Simulation summary

compound & symmetry & case & method & result \\
\hline
cubic AuAgGa2 & Fm-3m & - & MACE-MPA-0 (machine-learned potential) & formation energy per atom -0.04 eV/atom \\
orthorhombic SnWO5 & Pmc2_1 & - & PBEsol & formation energy per atom -1.79 eV/atom \\
monoclinic Ir4SiGe3 & Cm & on the lattice of Co4SiGe3 & r²SCAN+rVV10 & density of states N(E) averaged over approximately EF ± 0.2 eV 0.323 states/eV per atom \\
monoclinic ScGa2Al2N5 & Cm & - & PBE & volume per atom 9.6 Å^3/atom \\